Computed values

With PET-OMAD-S (machine-learned potential), we obtain for CaMgZn2Bi2N6 (space group P1) a shear modulus (Hill average) of 40.97 GPa, a Young's modulus (Hill average) of 109.3 GPa, a highest zone-centre vibration of the computed cell of 622.9 cm⁻¹, an energy of mixing from CaMg3Bi2N6 and CaZn3Bi2N6 in the P1 structure of -1.698 meV/atom, a Poisson's ratio (Hill average) of 0.334 and a longitudinal speed of sound in a polycrystal of 5.027 km/s. Calculations on KLaSrF6 (space group P3) with GGA-PBEsol yield a shear modulus (Hill average) of 30.10 GPa, a Young's modulus (Hill average) of 77.59 GPa, an elastic constant C11 of 100.2 GPa, an elastic constant C12 of 45.46 GPa and an elastic constant C13 of 35.69 GPa. With PET-OMat-S (machine-learned potential), we obtain for Zn5Ga2S8 (space group I-4m2) a shear modulus (Hill average) of 31.54 GPa, a Young's modulus (Hill average) of 79.74 GPa, an elastic constant C11 of 101.5 GPa, an elastic constant C12 of 21.89 GPa, an elastic constant C13 of 44.57 GPa and an elastic constant C33 of 82.01 GPa. Calculations on MgK2ZnH6 (space group Fm-3m) with PET-MAD-S 1.6 (machine-learned potential) yield a shear modulus (Hill average) of 34.10 GPa, a Young's modulus (Hill average) of 81.46 GPa, an elastic constant C11 of 69.77 GPa, an elastic constant C12 of 31.78 GPa, an elastic constant C44 of 50.41 GPa and a highest zone-centre vibration of the computed cell of 1354 cm⁻¹. Calculations on Cs2InGaSe4 (space group C2) with PET-MAD-S 1.6 (machine-learned potential) yield a shear modulus (Hill average) of 7.38 GPa, a Young's modulus (Hill average) of 18.66 GPa, a highest zone-centre vibration of the computed cell of 263.3 cm⁻¹, an energy of mixing from CsInSe2 and CsGaSe2 in the C2/c structure of 5.340 meV/atom, a Poisson's ratio (Hill average) of 0.264 and a longitudinal speed of sound in a polycrystal of 2.296 km/s. With MACE-MPA-0 (machine-learned potential), we obtain for TiRuCu2 (space group P4/mmm) a shear modulus (Hill average) of 49.90 GPa, a Young's modulus (Hill average) of 137.8 GPa, an elastic constant C11 of 233.0 GPa, an elastic constant C12 of 217.2 GPa, an elastic constant C13 of 154.4 GPa and an elastic constant C33 of 224.9 GPa. Calculations on AgCu2 (space group P6_3/mmc) with MACE-MPA-0 (machine-learned potential) yield a shear modulus (Hill average) of 37.25 GPa, a Young's modulus (Hill average) of 100.4 GPa, an elastic constant C11 of 167.2 GPa, an elastic constant C12 of 98.72 GPa, an elastic constant C13 of 70.02 GPa and an elastic constant C33 of 180.0 GPa. Calculations on K2BaW2O8 (space group R-3m) with HISS yield a shear modulus (Hill average) of 13.01 GPa, a Young's modulus (Hill average) of 34.88 GPa, an elastic constant C11 of 51.15 GPa, an elastic constant C12 of 24.71 GPa, an elastic constant C13 of 25.12 GPa and an elastic constant C33 of 83.65 GPa.